Simulation summary

When the etch step (*Si)2(*SiCl)SiCl + HCl(g) → (*Si)(*SiCl)SiCl2 + *SiH (HCl breaking the Si-Si back bond) on (2×1)-reconstructed Si(100) carrying one Cl on every dimer atom (1.18 nm² cell) is calculated with transition-state theory on ωB97M-V//r²SCAN+rVV10 (remark: r2SCAN+rVV10 missed its lab check on barriers), the log10 r (r in s⁻¹ per free site) from the gas phase at 1 Torr, 25 °C is -24.7, the log10 r (r in s⁻¹ per free site) from the gas phase at 1 Torr, 250 °C is -12.9, the log10 r (r in s⁻¹ per free site) from the gas phase at 1 Torr, 600 °C is -6.5 and the common logarithm of the elementary-step rate constant in s⁻¹ at 25 °C, referenced to the adsorbed state is -18.4.